In-Ga-O in the amorphous phase (In:Ga at. ratio 1:1), Ga atom (bonded to 5 O; 3.75 Å from the defect) at interstitial H (charge +1; as a hydroxyl; nearest metals In at 2.5 Å, Ga at 2.5 Å, Ga at 2.7 Å, Ga at 3.1 Å and Ga at 3.1 Å)
functional: LAK on r2SCAN geometries
remark: such values missed their lab check; a learned potential made the glass; includes a lasting rearrangement of the glass
C_Q (e²qQ/h) of ⁷¹Ga: 21.4 MHz

amorphous In-Ga oxide (In:Ga = 1:5), Ga atom (bonded to 4 O; 2.53 Å from the defect) at interstitial H (charge +1; as a hydroxyl; nearest metals Ga at 2.4 Å, Ga at 2.5 Å, Ga at 2.7 Å, Ga at 2.7 Å and In at 3.5 Å)
functional: HSE06 on r2SCAN geometries
remark: such values missed their lab check; a learned potential made the glass; includes a lasting rearrangement of the glass
C_Q (e²qQ/h) of ⁷¹Ga: -28.7 MHz

amorphous In-Ga-Zn oxide (In:Ga:Zn = 1:4:1), Ga atom (bonded to 4 O; 3.73 Å from the defect) at interstitial H (charge +1; as a hydroxyl; nearest metals Ga at 2.3 Å, Ga at 2.4 Å, Zn at 2.5 Å, Zn at 2.6 Å and Ga at 3.1 Å)
functional: LAK on r2SCAN geometries
remark: such values missed their lab check; a learned potential made the glass
C_Q (e²qQ/h) of ⁷¹Ga: -11.8 MHz

Ga-Zn-O in the amorphous phase (Ga:Zn at. ratio 2:1), Ga atom (with a share of the trapped electrons; neighbours O at 1.88, 1.89, 2.17 and 2.28 Å; nearest metal Zn at 2.30 Å; 2.79 Å from the defect) at an O vacancy holding one H (charge -1; as H on metal; the missing O was bonded to 3 Ga; nearest metals Ga at 1.5 Å, Ga at 2.0 Å, Zn at 2.7 Å, Ga at 2.8 Å and Zn at 3.4 Å)
functional: HSE06 on r2SCAN geometries
remark: such values missed their lab check; a learned potential made the glass; metals trap two of the electrons; the sign means little, as η is near 1
C_Q (e²qQ/h) of ⁷¹Ga: 36.2 MHz
EFG asymmetry parameter η: 0.95